[LDA] thallium in copper at +0.4 GPa and 500 °C (remark: positive pressure is hydrostatic tension): solute–vacancy exchange barrier = 0.315 eV, Ω_rel of the solute = 11.8 Å^3, attempt frequency (ν*) = 2.20 THz, log₁₀ D_solute (cm²/s) = -13.23